{"formula": "near-interface O interstitial in HfO₂/Ge(001)", "case": "5.9 Å into the amorphous HfO2 from interface 1, the upper (001) face of Ge against HfO2, bonded to 3 Hf + 1 O at charge 0, bonded to 3 Hf at charge -2", "xc": "HISS", "remark": "one site in one model; shallow levels aren't counted; includes a wider rearrangement of the stack; the defect moves or rebonds away from this site; its depth differs with its charge", "stable charge with the Fermi level at the VBM of Ge [e]": 0.00, "stable charge with the Fermi level at the CBM of Ge [e]": -2}
{"formula": "a Ge dangling bond (backed by three O) with added O near the interface of GeO2 on Ge(001)", "case": "3.6 Å into the amorphous GeO2 from interface 2", "xc": "TASK", "remark": "one site in one model; shallow levels aren't counted; a lower structure may be missing; the passivant also bonds to other atoms; its rebonding leaves an atom further out short of a bond", "stable charge with the Fermi level at the VBM of Ge [e]": 0.00, "stable charge with the Fermi level at the CBM of Ge [e]": -1}